PET-OMAD-S (machine-learned potential) predicts that AuGaY<sub>2</sub> (Amm2) (remark: doubtful: the cell and its end members may not have kept one structure) has a mixing enthalpy with respect to Cmcm YGa and Cmcm YAu of 21.15 meV atom⁻¹.